Computed values

Task: estimate the r2SCAN meta-GGA result for Y3RuGa3 [C2/m, No. 12].
Answer: calculated band gap 0.00 eV